Relaxed structures from a DFT study of interstitial Li at the Ga core of the 90° Shockley partial in GaP (F-43m)

They can include metastable forms and reference structures, such as a clean host or a free molecule. Learned potentials proposed many of the starting structures, and made any amorphous part.

The defect in the dipole's cell (Ga288LiP288, charge -1), relaxed in r2SCAN:
577
Lattice="18.8726 -18.9398 0.0166 21.1277 18.9398 -0.0294 0 0 15.4207" pbc="T T T"
P 19.652 -16.175 0.039
Ga 21.848 -15.373 0.03
P 15.074 -13.013 0.027
P 21.753 -13.011 0.017
Ga 17.304 -12.225 0.024
P 10.558 -9.859 0.03
P 17.277 -9.856 0.016
Ga 12.8 -9.06 0.01
Ga 19.507 -9.072 0.009
P 19.544 -6.706 0.005
Ga 28.382 -5.957 0.001
Ga 8.258 -5.892 0.027
Ga 15.104 -5.912 0.008
P 34.833 -3.635 0.001
P 8.152 -3.529 0.023
P 15.237 -3.548 0.011
Ga 3.656 -2.759 0.035
Ga 17.507 -2.756 0
P 17.838 -0.405 0.004
P 36.764 -0.417 0
Ga 7.562 0.411 0.046
P 34.089 2.711 0.026
P 20.341 2.767 -0.01
Ga 29.437 3.461 0.049
Ga 16.019 3.621 -0.001
Ga 36.311 3.558 0.014
P 22.687 5.925 -0.008
P 29.436 5.859 0.02
P 16.077 5.96 -0.003
Ga 18.285 6.734 -0.006
Ga 24.931 6.7 -0.005
Ga 31.682 6.681 0.006
P 18.295 9.084 0.001
P 24.956 9.068 -0.001
Ga 13.88 9.825 0.011
Ga 20.508 9.87 -0.002
Ga 27.193 9.857 0.009
P 13.852 12.166 0.044
P 20.465 12.226 0.004
P 27.16 12.228 0
Ga 16.049 12.962 -0.005
Ga 22.679 13.016 0.001
P 22.572 15.374 0.004
Ga 18.126 16.154 0.001
P 3.332 -0.402 0.103
Ga 1.097 0.403 0.071
Ga 30.673 -2.887 0.171
Ga 13.441 0.614 0.273
P 31.278 -0.597 0.681
Ga 11.164 0.579 1.294
P 33.306 -0.59 1.688
P 11.77 -3.437 1.806
P 27.674 -0.461 1.8
Ga 23.417 0.404 1.84
P 10.563 2.826 1.817
P 18.428 -13.013 1.95
P 25.043 -12.98 1.916
Ga 20.643 -12.225 1.942
P 13.908 -9.869 1.945
P 20.612 -9.864 1.934
P 27.219 -9.861 1.909
Ga 16.153 -9.076 1.945
Ga 22.825 -9.068 1.928
Ga 29.441 -9.138 1.918
P 29.43 -6.809 1.918
P 16.195 -6.7 1.947
P 22.855 -6.711 1.922
P 9.447 -6.635 1.949
Ga 18.443 -5.916 1.934
Ga 25.073 -5.936 1.913
Ga 11.706 -5.828 1.889
P 25.163 -3.576 1.899
P 18.572 -3.549 1.937
Ga 33.748 -2.908 1.942
Ga 27.381 -2.822 1.9
Ga 14.123 -2.7 1.911
Ga 20.822 -2.747 1.914
P 21.147 -0.393 1.899
Ga 37.757 0.405 1.944
P 4.077 2.763 1.938
P 17.05 2.77 1.925
P 23.704 2.758 1.897
Ga 32.839 3.42 1.941
Ga 25.993 3.511 1.9
Ga 6.24 3.615 1.901
Ga 19.267 3.568 1.923
Ga 12.723 3.679 1.901
P 32.793 5.833 1.93
P 19.363 5.927 1.924
P 26.06 5.89 1.915
P 12.768 6.001 1.918
Ga 8.369 6.744 1.873
Ga 14.985 6.727 1.926
Ga 21.587 6.719 1.923
P 14.985 9.065 1.937
P 21.614 9.081 1.929
P 28.335 9.063 1.936
Ga 17.187 9.86 1.932
Ga 23.842 9.87 1.929
P 17.141 12.21 1.939
P 23.811 12.235 1.932
Ga 19.341 13.007 1.932
Ga 26.039 13.039 1.936
P 19.228 15.363 1.934
Ga 21.421 16.168 1.928
P 21.117 18.53 1.938
P 16.327 -16.172 1.965
Ga 18.54 -15.373 1.963
Ga 13.911 -12.261 1.954
Ga 9.439 -9.035 1.96
Ga 31.629 -6.056 2.016
P 4.824 -3.535 1.968
Ga 7.05 -2.687 2
P 14.654 -0.386 1.996
Ga 4.464 0.409 2.008
Ga 16.849 0.409 1.956
P 30.486 2.649 2.03
Ga 28.316 6.669 1.951
P 31.586 -3.726 2.121
P 6.754 -0.329 2.109
Ga 29.84 0.345 2.267
P 11.325 -0.354 3.52
Ga 26.614 0.361 3.721
Ga 26.114 -9.114 3.841
P 26.111 -6.777 3.841
P 12.813 -6.636 3.845
Ga 28.333 -6.091 3.843
Ga 21.768 -5.918 3.847
P 28.321 -3.775 3.814
P 21.886 -3.557 3.838
Ga 24.114 -2.769 3.824
Ga 10.748 -2.646 3.783
P 24.393 -0.412 3.802
P 36.597 -0.414 3.806
Ga 34.292 0.372 3.813
P 13.75 2.77 3.813
P 20.356 2.764 3.844
P 7.29 2.886 3.843
Ga 15.959 3.557 3.848
Ga 22.603 3.555 3.833
Ga 9.485 3.654 3.771
P 22.702 5.923 3.843
P 9.472 5.991 3.789
Ga 11.675 6.748 3.844
Ga 24.947 6.706 3.844
P 11.666 9.076 3.845
P 19.649 -16.178 3.888
Ga 21.85 -15.38 3.883
P 15.065 -13.028 3.878
P 21.744 -13.023 3.869
Ga 17.296 -12.236 3.874
Ga 23.945 -12.23 3.857
P 10.558 -9.869 3.881
P 17.275 -9.868 3.868
P 23.905 -9.879 3.853
Ga 19.503 -9.08 3.861
Ga 12.791 -9.033 3.865
P 19.543 -6.715 3.856
Ga 15.079 -5.877 3.871
Ga 8.334 -5.779 3.884
P 34.811 -3.599 3.906
P 15.179 -3.504 3.877
P 8.358 -3.363 3.887
Ga 3.627 -2.766 3.883
Ga 17.474 -2.737 3.862
P 3.301 -0.407 3.881
P 17.835 -0.389 3.912
Ga 1.064 0.398 3.877
Ga 13.53 0.396 3.896
Ga 20.092 0.407 3.858
P 27.08 2.702 3.85
P 34.047 2.731 3.856
Ga 36.291 3.542 3.851
P 16.048 5.915 3.854
P 29.425 5.861 3.902
Ga 18.26 6.709 3.852
Ga 31.681 6.669 3.865
P 18.28 9.067 3.859
P 24.98 9.083 3.85
Ga 13.886 9.81 3.873
Ga 20.494 9.862 3.856
Ga 27.22 9.893 3.861
P 13.862 12.138 3.907
P 20.45 12.221 3.861
P 27.22 12.285 3.856
Ga 16.036 12.987 3.873
Ga 22.664 13.011 3.856
P 22.548 15.37 3.857
Ga 18.104 16.17 3.854
Ga 30.444 -2.926 4.038
Ga 29.406 3.469 3.951
Ga 7.737 0.583 4.109
P 29.863 -0.616 4.473
Ga 9.955 0.582 5.165
P 27.824 -0.627 5.473
Ga 27.334 -2.932 5.731
P 10.532 2.824 5.682
Ga 12.73 3.587 5.747
Ga 8.372 6.728 5.732
P 16.293 -16.181 5.814
Ga 18.515 -15.389 5.811
P 18.414 -13.025 5.804
P 25.039 -12.984 5.795
Ga 13.942 -12.223 5.808
Ga 20.631 -12.237 5.797
P 20.599 -9.874 5.79
P 27.217 -9.871 5.767
P 13.924 -9.844 5.79
Ga 16.164 -9.065 5.794
Ga 22.812 -9.082 5.778
Ga 29.432 -9.122 5.789
Ga 9.441 -9.041 5.81
P 29.417 -6.795 5.792
P 16.204 -6.697 5.785
P 22.836 -6.727 5.775
P 9.449 -6.64 5.807
Ga 25.053 -5.967 5.769
Ga 31.622 -6.037 5.839
Ga 18.449 -5.916 5.783
Ga 11.703 -5.823 5.79
P 4.802 -3.559 5.798
P 18.579 -3.554 5.776
P 25.119 -3.614 5.756
P 11.759 -3.428 5.788
Ga 20.828 -2.753 5.771
Ga 33.683 -2.786 5.824
Ga 7.015 -2.701 5.793
Ga 14.081 -2.678 5.825
P 21.156 -0.402 5.776
P 33.371 -0.431 5.777
Ga 4.296 0.397 5.833
Ga 16.69 0.411 5.83
Ga 23.393 0.408 5.754
Ga 37.691 0.391 5.77
P 4.067 2.765 5.795
P 17.029 2.763 5.778
P 23.69 2.762 5.767
Ga 25.963 3.535 5.761
Ga 32.917 3.529 5.821
Ga 6.243 3.611 5.79
Ga 19.26 3.553 5.769
P 12.757 5.938 5.759
P 19.36 5.917 5.775
P 26.052 5.907 5.778
P 32.841 5.905 5.792
Ga 14.966 6.709 5.784
Ga 21.587 6.708 5.771
Ga 28.307 6.688 5.815
P 14.977 9.054 5.802
P 21.612 9.071 5.778
P 28.332 9.075 5.795
Ga 17.178 9.858 5.787
Ga 23.84 9.857 5.778
P 17.135 12.211 5.8
P 23.803 12.222 5.778
Ga 19.331 13.02 5.786
Ga 26.028 13.021 5.777
P 19.217 15.379 5.788
Ga 21.412 16.178 5.782
P 21.102 18.54 5.766
P 31.569 -3.714 5.899
P 6.486 -0.384 5.858
P 14.392 -0.326 5.944
P 30.671 2.721 5.873
Ga 31.151 0.404 6.11
P 9.799 -0.373 7.378
Ga 26.882 0.359 7.549
Ga 10.397 -2.667 7.621
P 24.549 -0.413 7.615
Ga 9.495 3.633 7.622
P 19.637 -16.181 7.738
Ga 21.836 -15.383 7.731
P 15.068 -13.021 7.739
P 21.742 -13.022 7.723
Ga 17.296 -12.23 7.734
Ga 23.934 -12.2 7.709
P 10.56 -9.866 7.741
P 17.273 -9.861 7.725
P 23.904 -9.856 7.707
Ga 12.799 -9.057 7.722
Ga 19.502 -9.075 7.719
Ga 26.118 -9.098 7.693
P 26.12 -6.759 7.699
P 12.839 -6.673 7.698
P 19.541 -6.709 7.715
Ga 28.33 -6.017 7.715
Ga 8.262 -5.882 7.733
Ga 15.098 -5.905 7.715
Ga 21.77 -5.917 7.707
P 28.35 -3.69 7.691
P 21.894 -3.553 7.7
P 8.175 -3.519 7.731
P 15.228 -3.542 7.706
Ga 3.65 -2.758 7.734
Ga 17.499 -2.754 7.707
Ga 24.129 -2.757 7.687
P 17.838 -0.405 7.705
P 36.673 -0.409 7.719
Ga 1.054 0.394 7.742
Ga 20.073 0.407 7.687
P 27.124 2.717 7.658
P 34.064 2.707 7.736
P 7.337 2.779 7.697
P 20.343 2.762 7.699
P 13.821 2.893 7.701
Ga 36.282 3.545 7.726
Ga 16.014 3.62 7.704
Ga 22.59 3.559 7.694
P 22.69 5.921 7.703
P 29.437 5.854 7.737
P 9.466 5.97 7.656
P 16.077 5.959 7.71
Ga 11.676 6.722 7.683
Ga 18.283 6.735 7.703
Ga 24.934 6.696 7.707
Ga 31.686 6.67 7.73
P 11.669 9.055 7.69
P 18.294 9.086 7.711
P 24.959 9.066 7.71
Ga 13.874 9.839 7.727
Ga 20.505 9.874 7.705
Ga 27.195 9.857 7.723
P 20.46 12.232 7.708
P 27.165 12.229 7.712
Ga 16.019 13.011 7.72
Ga 22.674 13.02 7.706
P 22.565 15.378 7.703
Ga 18.086 16.174 7.716
P 34.783 -3.582 7.751
Ga 30.526 -2.893 7.826
P 3.303 -0.403 7.785
Ga 34.391 0.321 7.796
Ga 7.595 0.399 7.755
Ga 29.435 3.455 7.776
P 13.836 12.179 7.764
Ga 13.409 0.596 7.94
P 30.871 -0.666 8.086
Ga 11.18 0.608 8.982
P 11.771 -3.426 9.505
P 10.556 2.838 9.537
P 25.04 -12.978 9.622
P 20.608 -9.868 9.645
P 27.219 -9.859 9.618
Ga 22.82 -9.074 9.639
Ga 29.443 -9.129 9.631
P 29.433 -6.802 9.629
P 22.846 -6.718 9.635
Ga 18.443 -5.917 9.644
Ga 25.064 -5.945 9.626
Ga 11.705 -5.82 9.592
P 18.574 -3.55 9.642
P 25.15 -3.587 9.62
Ga 27.366 -2.83 9.613
Ga 14.123 -2.704 9.61
Ga 20.825 -2.749 9.626
P 27.655 -0.474 9.572
P 21.148 -0.396 9.607
Ga 23.422 0.398 9.551
Ga 37.763 0.396 9.636
P 4.068 2.764 9.64
P 17.049 2.767 9.631
P 23.707 2.754 9.609
Ga 25.997 3.506 9.611
Ga 6.231 3.618 9.595
Ga 19.267 3.565 9.628
Ga 12.719 3.682 9.601
P 19.364 5.925 9.631
P 26.063 5.887 9.627
P 12.768 6.005 9.63
Ga 8.367 6.747 9.578
Ga 14.983 6.734 9.635
Ga 21.587 6.719 9.63
P 14.983 9.073 9.649
P 21.614 9.081 9.634
P 28.337 9.059 9.65
Ga 17.184 9.869 9.637
Ga 23.841 9.871 9.635
P 17.138 12.218 9.639
P 23.809 12.237 9.636
Ga 19.337 13.015 9.636
Ga 26.037 13.04 9.64
P 19.226 15.367 9.63
Ga 21.417 16.169 9.628
P 21.124 18.53 9.63
P 16.318 -16.177 9.672
Ga 18.528 -15.379 9.667
P 18.426 -13.016 9.658
Ga 13.909 -12.265 9.669
Ga 20.64 -12.229 9.65
P 13.909 -9.87 9.655
Ga 16.153 -9.077 9.655
Ga 9.441 -9.036 9.669
P 16.196 -6.701 9.652
P 9.449 -6.634 9.656
Ga 31.616 -5.978 9.722
P 4.822 -3.533 9.67
Ga 7.05 -2.69 9.691
Ga 33.719 -2.705 9.685
P 14.647 -0.39 9.68
P 33.307 -0.416 9.719
Ga 4.437 0.408 9.695
Ga 16.845 0.406 9.654
P 30.509 2.617 9.736
Ga 32.86 3.386 9.679
P 32.799 5.816 9.651
Ga 28.322 6.66 9.669
P 31.573 -3.648 9.785
P 6.724 -0.334 9.796
Ga 29.879 0.3 9.91
P 11.309 -0.34 11.256
Ga 26.586 0.37 11.443
Ga 26.117 -9.109 11.55
P 28.335 -3.766 11.529
Ga 24.115 -2.771 11.544
Ga 10.731 -2.658 11.473
P 24.376 -0.414 11.528
Ga 34.556 0.361 11.473
P 13.751 2.778 11.52
P 7.273 2.906 11.548
Ga 15.963 3.561 11.549
Ga 22.604 3.558 11.54
Ga 9.473 3.673 11.476
P 9.469 6.005 11.501
P 19.647 -16.177 11.594
Ga 21.847 -15.379 11.588
P 15.082 -13.016 11.591
P 21.745 -13.021 11.578
Ga 17.307 -12.227 11.585
Ga 23.946 -12.226 11.565
P 10.559 -9.871 11.592
P 17.281 -9.861 11.578
P 23.908 -9.876 11.563
Ga 19.508 -9.076 11.572
Ga 12.791 -9.035 11.574
P 26.117 -6.773 11.553
P 19.545 -6.713 11.568
P 12.814 -6.632 11.551
Ga 28.338 -6.08 11.551
Ga 15.085 -5.888 11.578
Ga 21.77 -5.917 11.561
Ga 8.332 -5.781 11.587
P 21.887 -3.558 11.555
P 34.837 -3.591 11.573
P 15.193 -3.514 11.569
P 8.349 -3.362 11.592
Ga 3.627 -2.766 11.586
Ga 17.486 -2.742 11.568
P 3.305 -0.406 11.585
P 17.837 -0.392 11.61
P 36.797 -0.408 11.604
Ga 1.074 0.4 11.574
Ga 13.56 0.411 11.573
Ga 20.094 0.409 11.562
P 27.082 2.702 11.565
P 34.098 2.72 11.595
P 20.356 2.766 11.551
Ga 36.307 3.556 11.57
P 29.435 5.835 11.617
P 16.049 5.917 11.561
P 22.701 5.925 11.551
Ga 18.263 6.709 11.557
Ga 24.946 6.709 11.55
Ga 31.685 6.663 11.573
Ga 11.676 6.755 11.554
P 11.669 9.085 11.558
P 18.283 9.065 11.56
P 24.978 9.087 11.558
Ga 13.884 9.836 11.579
Ga 20.495 9.862 11.561
Ga 27.22 9.894 11.568
P 13.863 12.17 11.603
P 20.453 12.22 11.563
P 27.217 12.287 11.563
Ga 16.045 13.004 11.572
Ga 22.665 13.011 11.562
P 22.55 15.37 11.559
Ga 18.136 16.174 11.57
Ga 30.463 -2.908 11.73
Ga 29.428 3.428 11.656
Ga 7.651 0.596 11.788
P 29.917 -0.605 12.255
Ga 9.851 0.637 12.823
P 27.839 -0.602 13.18
Ga 27.362 -2.903 13.437
P 33.519 -0.439 13.42
P 10.518 2.836 13.391
Ga 8.373 6.741 13.446
P 16.324 -16.173 13.534
Ga 18.536 -15.377 13.528
P 18.428 -13.014 13.516
P 25.04 -12.974 13.507
Ga 13.949 -12.22 13.513
Ga 20.643 -12.228 13.509
P 20.609 -9.866 13.502
P 27.224 -9.857 13.479
P 13.926 -9.842 13.5
Ga 16.167 -9.066 13.504
Ga 22.822 -9.074 13.49
Ga 29.44 -9.107 13.501
Ga 9.441 -9.04 13.516
P 29.436 -6.774 13.501
P 16.207 -6.698 13.496
P 22.848 -6.719 13.489
P 9.446 -6.636 13.516
Ga 25.068 -5.956 13.48
Ga 31.643 -6.016 13.548
Ga 18.452 -5.917 13.495
Ga 11.708 -5.85 13.504
P 4.796 -3.559 13.507
P 18.58 -3.555 13.488
P 25.145 -3.604 13.474
P 11.762 -3.427 13.499
Ga 20.827 -2.752 13.483
Ga 33.754 -2.803 13.494
Ga 7.007 -2.703 13.498
Ga 14.142 -2.715 13.528
P 21.141 -0.399 13.488
Ga 4.28 0.401 13.548
Ga 16.743 0.429 13.536
Ga 23.369 0.417 13.462
Ga 37.841 0.411 13.508
P 4.062 2.769 13.506
P 17.032 2.776 13.486
P 23.686 2.769 13.476
Ga 25.96 3.547 13.462
Ga 32.951 3.534 13.517
Ga 6.234 3.622 13.502
Ga 12.727 3.583 13.455
Ga 19.267 3.559 13.477
P 12.756 5.934 13.468
P 19.361 5.921 13.484
P 26.049 5.915 13.486
P 32.847 5.908 13.505
Ga 14.965 6.709 13.489
Ga 21.587 6.711 13.479
Ga 28.308 6.685 13.515
P 14.978 9.055 13.502
P 21.611 9.073 13.487
P 28.332 9.075 13.501
Ga 17.185 9.847 13.489
Ga 23.839 9.859 13.487
P 17.15 12.195 13.489
P 23.801 12.223 13.488
Ga 19.347 13.008 13.496
Ga 26.026 13.021 13.486
P 19.245 15.363 13.496
Ga 21.437 16.173 13.498
P 21.202 18.54 13.512
P 31.615 -3.679 13.604
P 6.471 -0.386 13.569
P 14.429 -0.33 13.649
P 30.71 2.687 13.603
Li 11.936 -0.783 13.767
Ga 31.347 0.382 13.843
P 9.78 -0.385 15.084
Ga 26.846 0.38 15.228
P 24.532 -0.405 15.316
Ga 34.543 0.357 15.338
Ga 9.493 3.638 15.338
Ga 23.946 -12.184 15.425
P 23.923 -9.836 15.42
Ga 26.14 -9.067 15.406
P 12.843 -6.676 15.414
P 26.162 -6.716 15.41
Ga 21.774 -5.914 15.417
P 28.446 -3.595 15.405
P 21.896 -3.549 15.41
Ga 24.13 -2.753 15.391
Ga 10.367 -2.711 15.375
Ga 20.072 0.412 15.401
P 27.119 2.73 15.361
P 7.333 2.787 15.407
P 13.823 2.898 15.411
Ga 22.588 3.564 15.403
P 9.465 5.974 15.368
Ga 11.677 6.719 15.393
P 11.671 9.053 15.399
